First-principles data

| Compound | Space group | Method | Result |
|---|---|---|---|
| Mg2WRh5B2 | P4/mbm, tetragonal | r2SCAN | average volume of magnesium atoms by Bader partitioning 5.4 Å³; average volume of tungsten atoms by Bader partitioning 14.8 Å³; average volume of rhodium atoms by Bader partitioning 18.2 Å³; average volume of boron atoms by Bader partitioning 7.3 Å³ |
| SrTa2O6 | Pnma | r2SCAN | average volume of strontium atoms by Bader partitioning 16.4 Å³; average volume of tantalum atoms by Bader partitioning 9.1 Å³; average volume of oxygen atoms by Bader partitioning 14.0 Å³ |
| ReAlGe | I4mm | r2SCAN | average volume of rhenium atoms by Bader partitioning 22.4 Å³; average volume of aluminum atoms by Bader partitioning 5.2 Å³; average volume of germanium atoms by Bader partitioning 15.1 Å³ |
| LiLaSn2 | Cmcm | r2SCAN | average volume of lithium atoms by Bader partitioning 3.4 Å³; average volume of lanthanum atoms by Bader partitioning 25.9 Å³; average volume of tin atoms by Bader partitioning 35.9 Å³ |
| Sr2Au5Sb3 | Ibam, orthorhombic | r2SCAN+rVV10 | average volume of strontium atoms by Bader partitioning 19.8 Å³; average volume of gold atoms by Bader partitioning 25.6 Å³; average volume of antimony atoms by Bader partitioning 25.1 Å³ |
| Au7Zn2Ga2 | Imm2, orthorhombic | r2SCAN | average volume of gold atoms by Bader partitioning 19.7 Å³; average volume of zinc atoms by Bader partitioning 11.3 Å³; average volume of gallium atoms by Bader partitioning 12.2 Å³ |
| Ta3AlN | Cmcm, orthorhombic | r2SCAN | average volume of tantalum atoms by Bader partitioning 16.2 Å³; average volume of aluminum atoms by Bader partitioning 13.5 Å³; average volume of nitrogen atoms by Bader partitioning 9.9 Å³ |
| CaGeF4 | Amm2, orthorhombic | r2SCAN | average volume of calcium atoms by Bader partitioning 11.8 Å³; average volume of germanium atoms by Bader partitioning 14.7 Å³; average volume of fluorine atoms by Bader partitioning 14.4 Å³ |
| Th6Mn23-type Lu6Fe23 | Fm-3m | r2SCAN | average volume of lutetium atoms by Bader partitioning 15.8 Å³; average volume of iron atoms by Bader partitioning 14.3 Å³ |
| Pd7SbP2 | I4/mmm | r2SCAN | average volume of palladium atoms by Bader partitioning 16.1 Å³; average volume of antimony atoms by Bader partitioning 18.2 Å³; average volume of phosphorus atoms by Bader partitioning 12.9 Å³ |
| Cs2PdCl4 (cesium tetrachloropalladate(II)) | P4/mmm, tetragonal | r2SCAN+rVV10 | average volume of cesium atoms by Bader partitioning 37.1 Å³; average volume of palladium atoms by Bader partitioning 23.7 Å³; average volume of chlorine atoms by Bader partitioning 32.0 Å³ |
| Gd2MnCrO6 | P2_1/c, monoclinic | r2SCAN+U | average volume of gadolinium atoms by Bader partitioning 13.8 Å³; average volume of chromium atoms by Bader partitioning 7.5 Å³; average volume of manganese atoms by Bader partitioning 7.6 Å³; average volume of oxygen atoms by Bader partitioning 11.9 Å³ |
| KTlCaCl6 | P-31c, trigonal | r2SCAN+rVV10 | average volume of potassium atoms by Bader partitioning 21.7 Å³; average volume of thallium atoms by Bader partitioning 17.6 Å³; average volume of calcium atoms by Bader partitioning 13.2 Å³; average volume of chlorine atoms by Bader partitioning 35.3 Å³ |
| Ac2AgO4 | I4/mmm, tetragonal | r2SCAN | average volume of silver atoms by Bader partitioning 17.9 Å³; average volume of actinium atoms by Bader partitioning 21.2 Å³; average volume of oxygen atoms by Bader partitioning 14.0 Å³ |
| RbSrMoF6 | Imma, orthorhombic | r2SCAN+U | average volume of rubidium atoms by Bader partitioning 28.5 Å³; average volume of strontium atoms by Bader partitioning 16.7 Å³; average volume of molybdenum atoms by Bader partitioning 13.4 Å³; average volume of fluorine atoms by Bader partitioning 16.6 Å³ |
| LiPdF4 | P21/c | r2SCAN | average volume of lithium atoms by Bader partitioning 3.0 Å³; average volume of palladium atoms by Bader partitioning 12.2 Å³; average volume of fluorine atoms by Bader partitioning 13.6 Å³ |
| Ca3NiPd2Pt6 | R-3m, rhombohedral | r2SCAN | average volume of calcium atoms by Bader partitioning 12.8 Å³; average volume of nickel atoms by Bader partitioning 13.0 Å³; average volume of palladium atoms by Bader partitioning 17.9 Å³; average volume of platinum atoms by Bader partitioning 21.2 Å³ |
| Ag2Au2In | C2/c, monoclinic | r2SCAN | average volume of silver atoms by Bader partitioning 16.8 Å³; average volume of gold atoms by Bader partitioning 20.3 Å³; average volume of indium atoms by Bader partitioning 16.6 Å³ |
| Y2ZnIn | Fm-3m, cubic | r2SCAN | average volume of yttrium atoms by Bader partitioning 18.1 Å³; average volume of zinc atoms by Bader partitioning 27.1 Å³; average volume of indium atoms by Bader partitioning 35.5 Å³ |
| AsIF3 | Pc | r2SCAN+rVV10 | average volume of arsenic atoms by Bader partitioning 16.1 Å³; average volume of iodine atoms by Bader partitioning 39.8 Å³; average volume of fluorine atoms by Bader partitioning 16.6 Å³ |
| Fe3Ni | P4/mmm, tetragonal | r2SCAN | average volume of iron atoms by Bader partitioning 11.6 Å³; average volume of nickel atoms by Bader partitioning 11.6 Å³ |
| RbPb2YCl8 | P2/m, monoclinic | r2SCAN+rVV10 | average volume of rubidium atoms by Bader partitioning 27.0 Å³; average volume of lead atoms by Bader partitioning 25.2 Å³; average volume of yttrium atoms by Bader partitioning 14.1 Å³; average volume of chlorine atoms by Bader partitioning 34.8 Å³ |
| Ce4O3Cl4 | Pmm2, orthorhombic | r2SCAN+U | average volume of cerium atoms by Bader partitioning 20.6 Å³; average volume of oxygen atoms by Bader partitioning 12.7 Å³; average volume of chlorine atoms by Bader partitioning 26.0 Å³ |
| Co(SO4)2 | C2/m, monoclinic | r2SCAN+U+rVV10 | average volume of cobalt atoms by Bader partitioning 7.2 Å³; average volume of sulfur atoms by Bader partitioning 3.7 Å³; average volume of oxygen atoms by Bader partitioning 14.8 Å³ |
| SrMg4ZnIn2 | R-3m | r2SCAN | average volume of strontium atoms by Bader partitioning 22.1 Å³; average volume of magnesium atoms by Bader partitioning 10.3 Å³; average volume of zinc atoms by Bader partitioning 33.2 Å³; average volume of indium atoms by Bader partitioning 49.8 Å³ |
| Tl2Cu2NpS4 | C2/m | r2SCAN | average volume of thallium atoms by Bader partitioning 29.7 Å³; average volume of copper atoms by Bader partitioning 12.6 Å³; average volume of neptunium atoms by Bader partitioning 18.8 Å³; average volume of sulfur atoms by Bader partitioning 25.2 Å³ |
| La2YGa2 | P4/mbm, tetragonal | r2SCAN | average volume of lanthanum atoms by Bader partitioning 27.1 Å³; average volume of yttrium atoms by Bader partitioning 25.8 Å³; average volume of gallium atoms by Bader partitioning 31.8 Å³ |
| CaAc2Si2 | P4/mbm, tetragonal | r2SCAN | average volume of calcium atoms by Bader partitioning 16.4 Å³; average volume of actinium atoms by Bader partitioning 31.7 Å³; average volume of silicon atoms by Bader partitioning 33.9 Å³ |
| K2MgI4 | P21/m | r2SCAN+rVV10 | average volume of potassium atoms by Bader partitioning 23.5 Å³; average volume of magnesium atoms by Bader partitioning 7.0 Å³; average volume of iodine atoms by Bader partitioning 59.0 Å³ |
| Cs3RbCo2Cl8 | P-3m1, trigonal | r2SCAN+U+rVV10 | average volume of cesium atoms by Bader partitioning 41.7 Å³; average volume of rubidium atoms by Bader partitioning 25.0 Å³; average volume of cobalt atoms by Bader partitioning 12.9 Å³; average volume of chlorine atoms by Bader partitioning 37.1 Å³ |
| Na2AgYCl6 | R3 | r2SCAN+rVV10 | average volume of sodium atoms by Bader partitioning 9.1 Å³; average volume of silver atoms by Bader partitioning 20.1 Å³; average volume of yttrium atoms by Bader partitioning 14.0 Å³; average volume of chlorine atoms by Bader partitioning 32.6 Å³ |
| Ca2Rh3PtAs4 | P-4m2, tetragonal | r2SCAN | average volume of calcium atoms by Bader partitioning 13.5 Å³; average volume of rhodium atoms by Bader partitioning 19.3 Å³; average volume of platinum atoms by Bader partitioning 22.1 Å³; average volume of arsenic atoms by Bader partitioning 18.8 Å³ |